DFT results

We ran r²SCAN+rVV10 on a surface Rh atom (bonded to 9 Rh, and to Cl of the adsorbate; 0.1 Å above the adsorbate-free surface's top heavy atom; one of 6 alike) beside reacted Cl2 (split into 2 × Cl (on Rh)) on clean Rh(111) surface (coverage 1.01 per nm²) (remark: other products may be lower) and found that its d_min(Rh–Rh) is 2.64 Å, its longest Rh–Rh bond length is 2.71 Å and its length of the Rh-Cl bond to the adsorbed species is 2.44 Å.